DFT results

| crystal | case | theory | remark | result |
|---|---|---|---|---|
| H at the Σ3 symmetric tilt boundary with (111) boundary plane and [1-10] tilt axis in fcc Cu | site of lowest segregation energy, one solute atom per 0.66 nm² | r²SCAN | - | minimum H-Cu distance from the solute 1.82 Å; Bader charge of the H solute -0.28 e; volume of the Voronoi polyhedron around the H solute 6.1 Å³ |
| H at the coincidence interface of Cu(111) with two sheets of graphene | most stable site, one solute atom per 0.66 nm², matched at 12:13 surface cells, rotated by 16.1°, graphene strained by -1.5% and -1.5% | r2SCAN+rVV10 | an idealized interface, with no sites tried inside the graphene | minimum H-Cu distance from the solute 1.70 Å; Bader charge of the H solute -0.30 e; m_Hirshfeld of the H solute 0.00 μ_B; volume of the Voronoi polyhedron around the H solute 10.1 Å³ |